Simulation summary

MoSTe, Br substituting for Te in a sheet, 1 in 12 / r²SCAN (remark: doubtful) / net spin moment of the cell 0.500 μB / largest spin moment on one atom 0.123 μB
orthorhombic Ga$_3$Al$_3$P$_5$As (Pmm2, no. 25), silicon dopant on a phosphorus site (SiP) (site 1 of 3), 1 in 10 / PBE+D3 (remark: doubtful) / net spin moment of the cell 0.435 μB / largest spin moment on one atom 0.054 μB
willemite-II trisilicon tetranitride, neutral silicon vacancy (VSi), 28-atom cell / DFT-LDA / net spin moment of the cell 4 μB / largest spin moment on one atom 0.429 μB
W2S3Te (P-3m1), In substituting for W (next to 6 S), 25% In / r²SCAN (remark: doubtful) / net spin moment of the cell 0.137 μB / largest spin moment on one atom 0.042 μB